DFT results

Task: estimate the DFT (r2SCAN) result for Li4SrBi2 [R-3m].
Answer: u_rms,∥c(Li, 298 K) 0.185 angstrom, u_rms of Li perpendicular to c at 298 K 0.143 angstrom, u_rms,∥c(Sr, 298 K) 0.105 angstrom, u_rms of Sr perpendicular to c at 298 K 0.124 angstrom, u_rms,∥c(Bi, 298 K) 0.115 angstrom and u_rms of Bi perpendicular to c at 298 K 0.101 angstrom